vdW-DF-cx gives a neutral gold-site vacancy in monoclinic AuCu$_{4}$ in C2/m, No. 12 (30-atom cell) a density of states within about 0.4 eV of the Fermi level of 0.285 states/eV per atom.
WC predicts that palladium replacing copper (site 3 of 3) in tetragonal Sr$_{2}$Cu$_{4}$Ga$_{3}$Sn in P$\bar{4}$m2, No. 115 (25% Pd) has a density of states within about 0.4 eV of the Fermi level of 0.474 states/eV per atom.